{"formula": "Y₃Ni₁₃B₂", "sg": "P6/mmm", "case": "+1.5% (0001) biaxial strain", "xc": "CHGNet 0.3.0 (machine-learned potential)", "energy relative to the unstrained cell [meV/atom]": 3.105, "mean in-plane stress, positive in tension [GPa]": 2.502}